When the ligand transfer F* + Si(CH3)3(NMe2) → NMe2* + SiF(CH3)3, which hands NMe2 to a top In atom (originally bonded to 3 O and 3 F) on fluorinated (111)-oriented slab of bixbyite In₂O₃ with 3.4 × 10¹⁴ fluorine atoms per cm² (A = 1.78 nm² per surface cell) is calculated with r2SCAN+rVV10, the nitrogen-indium distance in the transition-state geometry, for the bond that forms is 2.27 angstrom, the silicon-fluorine distance in the transition-state geometry, for the bond that forms is 1.83 angstrom, the interatomic Si-N distance in the activated complex (bond cleaved by the reaction) is 2.14 angstrom, the interatomic F-In distance in the activated complex (bond cleaved by the reaction) is 2.98 angstrom and the lower limit of the imaginary vibrational frequency at the transition state is 46 cm-1. We ran r2SCAN meta-GGA on Al (space group Fm-3m) (in biaxial tension in (110), equal strains in the plane, free along its normal) (remark: past the first instability in r2SCAN) and found that its E_strain at 14% biaxial strain is 222.7 meV per atom, its E_strain at 16% biaxial strain is 275.1 meV per atom, its E_strain at 18% biaxial strain is 329.2 meV per atom, its E_strain at 20% biaxial strain is 383.9 meV per atom and its E_strain at 22% biaxial strain is 438.8 meV per atom. We ran DD-r2SCAN on a N-for-O substitution in monoclinic InGaZnO₄ (space group P2/m, No. 10) (cations ordered, energetically most favourable configuration at each charge) (remark: the supercell may bias an open shell's anisotropy; not checked against measurements) and found that its strain derivative of the formation energy in charge state 0 under tensile biaxial strain in the (001) plane is 5 meV/% and its strain derivative of the defect formation energy under uniaxial tension along [100], charge state 0 is 6 meV/%. We ran LAK on r2SCAN geometries on an O atom (bonded to 1 Ga and 2 Zn; 3.05 Å from the defect) at an O vacancy (charge 0; the missing O was bonded to 1 In, 1 Ga and 1 Zn; nearest metals Ga at 1.4 Å, In at 1.8 Å, Zn at 2.4 Å, Zn at 3.2 Å and Zn at 3.3 Å) in a-InGaZnO (In:Ga:Zn = 1:1:2) (remark: such values missed their lab check; a learned potential made the glass) and found that its ¹⁷O quadrupolar coupling constant C_Q is 4.39 MHz.